Computed values

Formula, Symmetry, Theory, Result
OsTh₃Se₂, "C2/m, No. 12", r2SCAN, shear elastic modulus 24 GPa; Young's modulus of elasticity 66 GPa
InBa₄SbO₈, "Cmmm, No. 65", "r²SCAN with the gap of HSE06, with independent particles", imaginary part of the film's refractive index at 532 nm 0.00; film n at 532 nm 1.99
MoTi, "Cmmm, No. 65", PBEsol, mean atomic volume 15 Å³ per atom
Mg₂BaGe₂, "I4/mmm, No. 139", r2SCAN, "Drude plasma frequency calculated with r2SCAN 1.93 eV; r2SCAN resistivity of a square wire of width 8 nm at 300 K 122.6 μΩ·cm; electrical resistivity due to phonon scattering at 77 K, calculated with Ziman's formula and the r2SCAN functional 11.80 μΩ·cm; Drude mean free time of electrons at 300 K from the r2SCAN functional 20.3 fs; r2SCAN phonon-limited TCR at 300 K 0.354 % per K; electrical resistivity anisotropy ratio (max/min) 1.11"